First-principles data

At the r2SCAN+rVV10 level, the (10-1) surface of TiTe3 in P21/m shows a surface energy γ of 0.25 J m-2.
At the r²SCAN level, Sc3Au3SnGe2(01-12) surface in P3m1 shows a surface energy γ of 1.30 J m-2.
At the r²SCAN level, GeTe2(213) surface in I-42d shows a surface energy γ of 0.31 J m-2.
At the r²SCAN level, the (10-10) surface of Ba3LaAgMn2O9 in P321 shows a surface energy γ of 0.93 J m-2.
According to r²SCAN, WRh(201) surface in P4/mmm has a surface energy γ of 3.14 J m-2.
At the r²SCAN level, Pb2SnGeTe4(01-18) surface in R3m (remark: may be polar) shows a surface energy γ of 0.25 J m-2.
At the r2SCAN+rVV10 level, W2Si3As3SeS3(0001) surface in P-6 shows a surface energy γ of 0.14 J m-2.
At the r²SCAN level, BiTe4I(01-14) surface in P3m1 shows a surface energy γ of 0.21 J m-2.
According to r2SCAN+rVV10, TiRuTe(111) surface in F-43m (remark: may be polar) has a surface energy γ of 1.86 J m-2.
According to r²SCAN, Rb2CdZn2GeTe6(010) surface in P212121 has a surface energy γ of 0.22 J m-2.
According to r2SCAN+rVV10, the (11-20) surface of KPrSnTe3 in P3m1 has a surface energy γ of 0.57 J m-2.
According to r2SCAN+rVV10, Cs3BiTe3(100) surface in P213 has a surface energy γ of 0.21 J m-2.
At the r²SCAN level, Ta2WRu(111) surface in Fm-3m shows a surface energy γ of 3.40 J m-2.
At the r²SCAN level, MnCo7(211) surface in Im-3m shows a surface energy γ of 2.64 J m-2.
According to r2SCAN+rVV10, CsK8Br(10-14) surface in P3m1 has a surface energy γ of 0.16 J m-2.
At the r²SCAN level, Ag2CdSiTe4(230) surface in Pmn21 shows a surface energy γ of 0.22 J m-2.